First-principles data

Within HSE06 on r2SCAN geometries (VASP), C_As at the (111) CTB in GaAs [F-43m] (a rotation twin, charge -1, relative to its site in the bulk on the polar fault's lower-energy side) (remark: not checked against measurements; uncertain by about 0.005 eV from the potential step across the fault) is found to have a site energy ΔE in a hexagonal (h) stacking environment, 1.2 Å from the centre of the planar defect towards the cation-terminated face of 0.038 eV, a relative defect energy ΔE at a cubic (k) site 2.1 Å from the fault mid-plane towards the anion-polar face of 0.015 eV and a site energy at 4.5 Å from the fault center toward the cation face (cubic stacking) of 0.003 eV.
Within HSE06 on r2SCAN geometries (VASP), Sn substituting for Si at the (0001) stacking fault, (4,1) in Zhdanov notation, in SiC [P6_3mc] (4H polytype, Zhdanov numbers counted towards the Si face, charge 0, relative to its hexagonal site in the bulk) (remark: not checked against measurements) is found to have a site energy at 0.3 Å from the fault center toward the cation face (cubic stacking) of 0.043 eV, a relative defect energy ΔE at a cubic (k) site 2.2 Å from the fault mid-plane towards the anion-polar face of 0.041 eV and a site energy ΔE in a hexagonal (h) stacking environment, 2.8 Å from the centre of the planar defect towards the cation-terminated face of 0.000 eV.
Within HSE06 on r2SCAN geometries (VASP), Bi_Ge at the ISF on the (111) plane in Ge [Fd-3m] (charge +1, relative to its site in the bulk) (remark: not checked against measurements) is found to have a site energy at 0.4 Å from the fault center (hexagonal stacking) of -0.067 eV and a site energy at 2.9 Å from the fault center (hexagonal stacking) of -0.049 eV.
Within HSE06 on r2SCAN geometries (VASP), Ga_Si at the (111) CTB in Si [Fd-3m] (charge -1, relative to its site in the bulk) (remark: not checked against measurements) is found to have a site energy at 1.2 Å from the fault center (hexagonal stacking) of -0.026 eV and an E_seg (cubic stacking, 2.0 Å from the fault midplane) of -0.003 eV.